DFT results

L21 FeCo2Ge
functional: r²SCAN
remark: doubtful: the average over energy may be far from the value at the Fermi level itself, and can even change the other way
density of states within about 0.4 eV of the Fermi energy: 0.232 states/eV per atom
spin polarization P close to the Fermi level: 30.38 %

ZrTiCSe [P6_3mc, no. 186]
functional: HSE
density of states within about 0.4 eV of the Fermi energy: 0.223 states/eV per atom

Hf4Ta2Al3C3 [C2/c, no. 15]
functional: BEEF-vdW
density of states within about 0.4 eV of the Fermi energy: 0.331 states/eV per atom

hafnium nitride (HfN) [P6_3/mmc, no. 194], Se_N, 1 in 24
functional: r²SCAN-L
density of states within about 0.4 eV of the Fermi energy: 0.259 states/eV per atom

Ti8ZnSb2 [P-1, no. 2], neutral Zn_Ti (site 1 of 4), 33-atom cell
functional: HSE
density of states within about 0.4 eV of the Fermi energy: 0.675 states/eV per atom

Y2Pd2Pt4Si [C2/m, no. 12]
functional: AM05
density of states within about 0.4 eV of the Fermi energy: 0.309 states/eV per atom

Sc4CoZnGa2 [R-3m, no. 166], neutral Ga_Sc (14-fold site), 32-atom cell
functional: r²SCAN+rVV10
density of states within about 0.4 eV of the Fermi energy: 0.450 states/eV per atom
spin polarization P close to the Fermi level: -1.32 %
total spin magnetic moment of the cell: 2.674 μ_B
largest atomic spin magnetic moment: 1.709 μ_B

La2Y2O [P4/mmm, no. 123], neutral Y_i, 30-atom cell
functional: GGA-PBEsol
density of states within about 0.4 eV of the Fermi energy: 0.967 states/eV per atom

CuIrRu8Ni6 [C2/m, no. 12]
functional: HSE12
density of states within about 0.4 eV of the Fermi energy: 0.708 states/eV per atom
E_mix (ref. CuRu4Ni3 and IrRu4Ni3, both P2/m): 4.690 meV atom⁻¹

Nb10Si6C [P-31m, no. 162], neutral V_Nb (site 2 of 3), 34-atom cell
functional: r²SCAN+D3(BJ)
density of states within about 0.4 eV of the Fermi energy: 0.429 states/eV per atom

Al4Zr2C5 [R-3m, no. 166], Hg_Al (site 1 of 2), 8.33% Hg
functional: BEEF-vdW
density of states within about 0.4 eV of the Fermi energy: 0.223 states/eV per atom

Ge5Si4C [Cm, no. 8], neutral V_Si (site 3 of 4), 30-atom cell
functional: HSE
density of states within about 0.4 eV of the Fermi energy: 0.228 states/eV per atom

Ta3MoN2 [P3m1]
functional: HSE
density of states within about 0.4 eV of the Fermi energy: 0.412 states/eV per atom

ordered In0.75Ga0.25As [Pm-3m, no. 221]
functional: MS-B86bl
density of states within about 0.4 eV of the Fermi energy: 0.504 states/eV per atom

MoNiSi [Pnma, no. 62]
functional: SOGGA
density of states within about 0.4 eV of the Fermi energy: 0.710 states/eV per atom

Au7Bi [Fm-3m, no. 225], Sb_Bi, 1 in 4
functional: r²SCAN+D3(BJ)-ATM+SOC
density of states within about 0.4 eV of the Fermi energy: 0.329 states/eV per atom

NbCr2W2 [Cm]
functional: r²SCAN
density of states within about 0.4 eV of the Fermi energy: 0.524 states/eV per atom
E_mix (ref. Cr3W2 and Nb3W2, both C2/m): 20.07 meV atom⁻¹

ScHCl [R-3m], neutral Cl vacancy, 24-atom cell
functional: rVV10
density of states within about 0.4 eV of the Fermi energy: 0.248 states/eV per atom

C11b molybdenum digermanide, Pt_Ge, 1 in 18
functional: HSE
density of states within about 0.4 eV of the Fermi energy: 0.287 states/eV per atom

In3Se4 [R-3m, no. 166], Re_In (3-fold site), 1 in 12
functional: v2-sregTM
density of states within about 0.4 eV of the Fermi energy: 0.252 states/eV per atom
spin polarization P close to the Fermi level: -21.82 %
total spin magnetic moment of the cell: 1.627 μ_B
largest atomic spin magnetic moment: 1.402 μ_B

Zr3V3C [Fd-3m, no. 227], Si_C, 1 in 4
functional: DFT-LDA
density of states within about 0.4 eV of the Fermi energy: 1.276 states/eV per atom

Zr2WGe2 [P4/mbm], Nb substituting for Zr, 1 in 12
functional: GGA-PBEsol
density of states within about 0.4 eV of the Fermi energy: 0.381 states/eV per atom

Y2Au3Ge [Pmm2, no. 25]
functional: r²SCAN
density of states within about 0.4 eV of the Fermi energy: 0.429 states/eV per atom

CrRuIr6 [P4/mmm, no. 123]
functional: r²SCAN
density of states within about 0.4 eV of the Fermi energy: 0.867 states/eV per atom
spin polarization P close to the Fermi level: 8.00 %
largest atomic spin magnetic moment: 2.546 μ_B

magnetite (Fe3O4) [Fd-3m], Pb substituting for Fe (4-fold site), 4.17% Pb
functional: GGA-PBEsol
remark: doubtful: the cells may be in different spin or electronic states, so their differences needn't come from the stated change
density of states within about 0.4 eV of the Fermi energy: 0.545 states/eV per atom
spin polarization P close to the Fermi level: -54.62 %
total spin magnetic moment of the cell: 37.91 μ_B
largest atomic spin magnetic moment: 3.478 μ_B

Rb2CrF6 [Fm-3m, no. 225], neutral V_F, 36-atom cell
functional: optB88-vdW
density of states within about 0.4 eV of the Fermi energy: 0.457 states/eV per atom
spin polarization P close to the Fermi level: 100 %
total spin magnetic moment of the cell: 9 μ_B
largest atomic spin magnetic moment: 2.284 μ_B

Ba2AuTe2F2 [P-4m2], neutral F vacancy (site 2 of 2), 28-atom cell
functional: r²SCAN
density of states within about 0.4 eV of the Fermi energy: 0.411 states/eV per atom

ordered ZrCuGe0.5Si0.5Sb [P-4m2, no. 115], neutral Zr_Ge, 32-atom cell
functional: DFT-LDA
density of states within about 0.4 eV of the Fermi energy: 0.390 states/eV per atom

MgLaPtGe2 [I-4m2, no. 119]
functional: HSEsol
density of states within about 0.4 eV of the Fermi energy: 0.204 states/eV per atom

ordered Ta2.5Nb1.5N3 [C2/m, no. 12]
functional: GGA-PBEsol
density of states within about 0.4 eV of the Fermi energy: 0.352 states/eV per atom
arithmetic mean of the Voigt and Reuss shear moduli: 156.4 GPa
Hill-averaged Young's modulus: 403.7 GPa
highest phonon frequency at q = 0 for the cell used in the calculation: 634.5 cm^-1
E_mix (ref. Nb4N3 and Ta4N3, both I4/mmm): 0.333 meV atom⁻¹
Poisson's ratio (Voigt–Reuss–Hill average): 0.290

Cs4TlBi3 [Pmm2, no. 25]
functional: BLYP
density of states within about 0.4 eV of the Fermi energy: 0.469 states/eV per atom

TiWN2 [P3m1, no. 156], neutral V_W (site 1 of 2), 32-atom cell
functional: r²SCAN
density of states within about 0.4 eV of the Fermi energy: 0.482 states/eV per atom